- Si3H8 on silicon-terminated CoSi2(111) with a pre-existing acetylacetonate (acac) coverage of 3.4 per nm², 1.49 nm² cell, acac: acetylacetonate: RPBE//rev-vdW-DF2 (remark: the same calculation in rev-vdW-DF2 missed its lab check on clean surfaces; the layer has a lower arrangement that the search missed; the clean surface's cell may differ in width) ΔE_ads relative to the clean surface (positive = weaker adsorption) -0.07 eV
- a shorted capacitor of wurtzite ZnO (0001) between CoAl(110) electrodes, 8 cation planes thick, CsCl-type CoAl strained to fit the film, single domain, planes counted from the interface that the polarization points away from: r2SCAN+rVV10 (remark: not checked against measurements; an interface reacted) DOS(E_F) of cation plane 7 0.010 per eV per cation, DOS(E_F) of cation plane 8 0.047 per eV per cation
- CuAl2 [I4/mcm], C16 structure, in tension along [100], other stresses relaxed: r²SCAN minimum acoustic wave modulus ρv_min² (8.8% strain in tension) 1.8 GPa
- carbon (C) [Fd-3m], As substitutional next to interstitial H, spin state with total moment 1 μB for defect charge +1 and 0 μB for defect charge 0, metastable form of the defect at charge 0: HSE06 (remark: the pair isn't bound at some charges) trap level E_t − E_v (0/+) 2.74 eV, trap depth E_c − E_t (0/+) 2.55 eV
- β-Si3N4(0001) with 6.0 NH2 and 6.0 NH per nm², band of the rock of BH2 bonded to B and N (one mode per cell) at the reacting site after the step N-H* + B2H6 → N-B2H5* + H2, 1.5 nm² cell: PBEsol (remark: not checked against measurements; the product may have lower forms) I_IR per cell (E ⊥ surface) 0.0 km/mol
- clean (-111) face of ZrO2 in the monoclinic phase, C atom (bonded to 3 H and In; C-In 2.16 Å) of intact adsorbed InMe3, adsorbed at an areal density of 0.75/nm²: PBEsol ΔSCF on r2SCAN+rVV10 geometries (remark: its lab check passed, but had no case like this) C 1s BE (vs. E_vac of the adsorbate-free surface, one-point calibration to experiment) 288.44 eV
- amorphous In-Ga oxide (In:Ga = 1:5), O atom (bonded to 1 In and 2 Ga; 3.74 Å from the defect) at interstitial H (charge +1; as a hydroxyl; nearest metals Ga at 2.4 Å, Ga at 2.6 Å, Ga at 2.9 Å, Ga at 2.9 Å and In at 3.1 Å): LAK on r2SCAN geometries (remark: such values missed their lab check; a learned potential made the glass; includes a lasting rearrangement of the glass) C_Q (e²qQ/h) of ¹⁷O 4.47 MHz
- amorphous Al2O3 on amorphous In3GaZn2O8, In atom (bonded to 4 O at 2.08 to 2.16 Å and 1 N at 2.19 Å; bonded to the added N; 6.4 Å into the amorphous In3GaZn2O8 from the interface) at an O vacancy with added N (charge +1; 7.0 Å into the amorphous In3GaZn2O8 from the interface) in a stack: HSE06 (remark: one small model of the interface; includes a wider rearrangement of the stack) In IAO charge (ground state) 1.14 e
- substitutional Rh at a top-layer Al site of the Al-terminated γ-TiAl(110) surface, Miller indices refer to the four-atom cell: BEEF-vdW on rescaled rev-vdW-DF2 geometries (remark: the same calculation in rev-vdW-DF2 missed its lab check on pure metals) substitution energy of Rh for Al relative to bulk Rh and bulk Al -0.60 eV, impurity segregation energy, E(this site) − E(same site type 5.5 Å deep) -0.05 eV
- interphase-boundary diffusion of Al along the coincidence-matched Cu(111)/W(110) interface, 10:8 interface supercell, azimuthal rotation 5.3°, misfit strain of -0.3% and -2.3% taken up by W: r²SCAN (remark: this method missed its lab check; an idealized interface) sum of migration energy along [-101] and any defect formation energy 1.87 eV, sum of migration energy along [1-21] and any defect formation energy 1.77 eV, activation energy difference relative to bulk diffusion, along the easiest direction -0.11 eV, ΔQ + E_seg for the direction of lowest activation energy, with ΔQ = Q_gb − Q_bulk -0.32 eV
- monoclinic (P21/c) HfO2 with Mg on 6.25% of the cation sites and compensating vacancies on 3.12% of the O sites, clamped to the polar phase's (111) plane at -2% biaxial strain, in its own lowest orientation, one quasi-random Hf30Mg2O62 cell: PBEsol (remark: not checked against measurements; the monoclinic phase is strongly distorted) shortest pseudocubic lattice parameter 5.037 Å, second-longest pseudocubic lattice parameter 5.123 Å, longest pseudocubic lattice parameter 5.286 Å
- reaction MoO(Cp)* → Mo(Cp)* + O* on Mo(110): harmonic transition-state theory on rev-vdW-DF2 (remark: this method missed its lab check on barriers; an adsorbate's ring lies on the surface, and has nearly left its metal; the barrier may be too low, as DFT didn't follow the whole path) log10(k_rev/s⁻¹) at 300 °C, per site at unit coverages 6.8